Calculations on an O atom (bonded to 1 Ga and 2 Zn at 1.83 to 1.95 Å) (the lower in coupling of 2 such) in a-InGaZnO₄ obtained at a quenching rate of 3 K ps⁻¹ (pristine, quenched model 2) with HSE06 on r2SCAN geometries (remark: such values missed their lab check; a learned potential made the glass) yield a ¹⁷O quadrupole coupling C_Q (eQV_zz/h) of 4.98 MHz.